Simulation summary

1. P21/c ZrO₂ co-doped with 6.25% Y on the cation sublattice and 3.12% Cl on the anion sublattice, relaxed lattice parameters and positions (zero stress), one Zr₃₀Y₂O₆₂Cl₂ SQS, no configurational averaging: r²SCAN+rVV10 average Z*_Born(Y) 3.98 e, average Z*_Born(Zr) 5.28 e, average Z*_Born(O) -2.64 e, average Z*_Born(Cl) -1.22 e